Simulation summary

Formula & Symmetry & Theory & Lowest zone-centre optical mode frequency [cm^-1] & Maximum zone-center phonon frequency with LO-TO splitting [cm^-1] \\
\hline
TlCuThSe$_{3}$ & Cmcm, No. 63 & r2SCAN+rVV10 & 26 & 223 \\